Calculated properties

formula  symmetry  system  method  remark  result
MgScAg$_{10}$  No. 44  -  r2SCAN meta-GGA  -  E$_f$ -0.09 eV/atom
ordered RbCl$_{0.8}$I$_{0.2}$  No. 12  -  HSE12s  -  calculated minimum direct band gap 4.948 eV
Sc$_2$Zr$_2$O$_7$  No. 12  -  rigid-ion Morse (force field)  -  frequency of the lowest Γ-point optical mode (negative values denote imaginary frequencies) -113.8 cm⁻¹
SrNiCuSi  No. 187  (11-20) slab, thickness t = 6.1 Å  GAM  doubtful: it includes the strain energy of another functional's geometry  γ$_{surf}$ 1.07 J/m^2
InAlBSb$_3$  No. 8  -  r²SCAN+D3(BJ)  -  E$_f$ 0.15 eV/atom
Cs₂I₆Th  P-3m1, trigonal  -  DFT (PBEsol)  -  E$_f$ -1.62 eV/atom
BaCuGa2  Cmcm  -  PET-MAD-S 1.6 (machine-learned potential)  -  Hill-averaged shear modulus G$_H$ 29.60 GPa; Hill Young's modulus E$_H$ 75.10 GPa; Poisson's ratio (Hill) 0.269; longitudinal acoustic velocity (polycrystalline average) 3.885 km s⁻¹; transverse sound velocity v$_t$ of the polycrystalline aggregate 2.185 km s⁻¹; Debye temperature Θ$_D$ from the average sound velocity 255.3 K
Pd$_2$Zn$_5$  No. 127  -  MACE-MPA-0 (machine-learned potential)  -  K$_0$ 101 GPa
Mn3Cu4Ge2  P-62m  (10-10) surface, 6.0 Å film  DFT (PBEsol)  -  work function Φ 4.49 eV
MgPb$_2$Sn$_2$S$_5$  No. 160  (11-20) slab, thickness t = 8.0 Å  r2SCAN meta-GGA  -  IP 4.76 eV
IrCu2Al9  P4/mmm  neutral Al-on-Cu antisite, 48-atom cell, from the pure elements  DFT (PBEsol)  -  energy of formation 0.19 eV
HfZrSSe$_3$  No. 8  ultrathin sheet, N = 3 layers  HSE06+D3  -  cleavage energy E$_{cl}$ 0.25 J/m^2